{"compound": "TaCr2Mn", "space_group": "F-43m", "method": "rSCAN", "DOS within ~0.2 eV of E_F [states/eV per atom]": 0.516, "average band velocity magnitude at E_F [10⁵ m/s]": 2.558}
{"compound": "Cd2CsBO3BrCl", "space_group": "R3, no. 146", "method": "GGA-PBEsol", "electron band mass [m0]": 0.49}
{"compound": "In6P3NSb2", "space_group": "P3m1, no. 156", "method": "PET-OMat-S (machine-learned potential)", "lowest ω_opt(Γ) (< 0 if imaginary) [1/cm]": 24.10}
{"compound": "MgK2H3F", "space_group": "Immm, no. 71", "system": "at 3 gigapascals", "method": "r2SCAN+D4", "V/N [Å^3/atom]": 14}